La<sub>2</sub>Ti<sub>3</sub>O<sub>8</sub>I<sub>2</sub> (Pbcn)
functional: HSE06 hybrid DFT
theoretical E<sub>gap</sub>: 3.0 eV

KScSiO<sub>4</sub> (P31c)
functional: r2SCAN meta-GGA
theoretical E<sub>gap</sub>: 4.8 eV

zinc titanium nitride (ZnTi<sub>5</sub>N<sub>6</sub>) (C2/m)
functional: r2SCAN meta-GGA
theoretical E<sub>gap</sub>: 0.0 eV

NH<sub>3</sub> (P2<sub>1</sub>3)
functional: HSE06 hybrid DFT
theoretical E<sub>gap</sub>: 6.2 eV

rubidium tungsten oxide (Rb<sub>2</sub>W<sub>2</sub>O<sub>7</sub>) (P2<sub>1</sub>/c)
functional: GW (G₀W₀@HSE06)
theoretical E<sub>gap</sub>: 4.8 eV

erbium lead hydride (ErPbH) (P4/nmm)
functional: r2SCAN+rVV10
remark: 4f levels left out
theoretical E<sub>gap</sub>: 0.0 eV

anti-Ruddlesden-Popper Sr<sub>4</sub>Sb<sub>2</sub>O
functional: r2SCAN0
theoretical E<sub>gap</sub>: 2.4 eV

sodium yttrium molybdenum oxide (NaYMo<sub>2</sub>O<sub>8</sub>) (I-4)
functional: HSE06 hybrid DFT
theoretical E<sub>gap</sub>: 4.7 eV

CrP2O7 (P21)
functional: HSE06 hybrid DFT
theoretical E<sub>gap</sub>: 2.1 eV

LiCaBO<sub>3</sub> (Pbca)
functional: HSE06 hybrid DFT
theoretical E<sub>gap</sub>: 7.0 eV

ZrSi2O6 (C2/c)
functional: DD-RSH-CAM with spin-orbit coupling
theoretical E<sub>gap</sub>: 9.2 eV

rubidium lithium vanadium sulfide (Rb<sub>2</sub>LiVS<sub>4</sub>) (Fddd)
functional: r2SCANh
theoretical E<sub>gap</sub>: 2.5 eV

CdIn<sub>4</sub>Sb<sub>4</sub>S (Imm2)
functional: HSE06 hybrid DFT
theoretical E<sub>gap</sub>: 0.3 eV

Y<sub>3</sub>CuGeSe<sub>7</sub> (P6<sub>3</sub>)
functional: HSE06 hybrid DFT
theoretical E<sub>gap</sub>: 2.1 eV

ZnIn<sub>2</sub>SiAs<sub>4</sub> (I-42m)
functional: HSE06 hybrid DFT
theoretical E<sub>gap</sub>: 1.1 eV

CdAlSbTe (R3m)
functional: GW (G₀W₀@HSE06)
theoretical E<sub>gap</sub>: 2.1 eV